Q: What does HSE06 give for a N_Si-B_Si pair in silicon (charge -1, spin 1/2, about C3v symmetry, nucleus: Si with 4 Si at 2.35 to 2.36 Å, 8.13 Å from the atom with the most spin, mean of 3 alike) (remark: sensitive to the k-mesh; rough, as it's sensitive to the k-mesh; the isotropic part lacks core polarization)?
A: The smallest-magnitude principal value of the ²⁹Si hyperfine tensor is -4.44 MHz, the median-magnitude eigenvalue of A(²⁹Si) is -4.60 MHz and the ²⁹Si principal hyperfine coupling constant of largest magnitude is -5.20 MHz.

Q: What does rev-vdW-DF2 with HSE06 band edges give for Mo_Cd in zinc-blende cadmium sulphide (Δμ_i = 0 for all elements, relative to the elemental phases) (remark: not checked against measurements)?
A: The ΔH_f (E_F = E_VBM + E_g/2) is 1.73 eV and the most stable charge state with the Fermi level at midgap is 2 e.

Task: estimate the ωB97M-V//ωB97X-D3(BJ) result for the gas-phase dissociation HiPr-fmd⁺ → CH3CHNHCHNCH(CH3)2⁺ + CH3 (parent molecule: N,N'-diisopropylformamidine) (remark: not checked against measurements).
Answer: E_diss at 0 K 1.31 eV

Task: estimate the B2GP-PLYP-D3(BJ)//ωB97X-D3(BJ) result for the gas-phase ion-pair formation e⁻ + TiMe → Ti⁺ + CH3⁻ + e⁻ (remark: not checked against measurements).
Answer: reaction threshold energy from thermochemistry at 0 K 8.86 eV

Task: estimate the ωB97M-V/SMD//B3LYP-D4 result for the aqueous cleavage of the Si-N bond of Si(OSi(OH)3)(OH)2-NHSiH3 (a cluster model of nitride with silica on it) by acid hydrolysis with H3O⁺ (3 further explicit waters, etchant at 1 mol/L, associative path) (remark: this method missed its lab check).
Answer: electronic complexation energy (reactant complex minus separated reactants) -62.8 kJ mol⁻¹, electronic energy ΔE of the first TS (formation of the silicon-oxygen bond) with the isolated reactants as zero -52.4 kJ mol⁻¹, E_el(INT1, adduct) − E_el(separated reactants) -74.0 kJ mol⁻¹, electronic energy change from the isolated reactants to transition state 2 (hydrogen transfer) -59.0 kJ mol⁻¹, electronic energy of the addition intermediate Int2 relative to the separated-reactant asymptote -60.8 kJ mol⁻¹ and ΔE_el of the Si–N bond-breaking transition state TS3 vs. separated reactants -47.7 kJ mol⁻¹

Q: What does optB88-vdW on rev-vdW-DF2 geometries give for an ordered monolayer of the carboxylic acid C13H23F3O2 (R-COOH → RCOO* + H*, R = 12,12,12-trifluorododecyl, H* on a surface anion) on Al2O3(0001) (α phase, clean surface) (remark: not checked against measurements; a small difference, which magnifies errors)?
A: The differential reaction energy per molecule from 2.56 to 3.41 molecules/nm² (negative = favorable) is -4.5 eV.

Q: What does r2SCAN give for Ti at the coincidence boundary between Mo (110) and hexagonal wurtzite AlN (000-1) terminated by N (site of lowest segregation energy, one solute atom per 0.84 nm², near-coincidence match of 6:5 surface cells, in-plane rotation 19.5°, misfit accommodated by straining AlN 1.4% and -0.6%) (remark: an idealized interface, with no sites tried inside the AlN)?
A: The r_min(Ti–N) measured from the solute is 2.27 angstrom, the r_min(Ti–Al) measured from the solute is 2.71 angstrom, the r_min(Ti–Mo) measured from the solute is 2.73 angstrom, the net atomic charge of the Ti solute (Bader) is 1.28 e and the V_Voronoi of the Ti solute is 14.8 Å3.

Q: What does HSE06 on r²SCAN+rVV10 geometries give for Si-doped wurtzite GaN with Si on 18.8% of cation sites and charge-compensating vacancies on 6.25% of cation sites (zero stress, single Ga36Si9N48 SQS, lowest-energy unconstrained switching path found, 48 f.u. reversed) (remark: not checked against measurements)?
A: The activation barrier for ferroelectric switching is 90.2 meV per formula unit.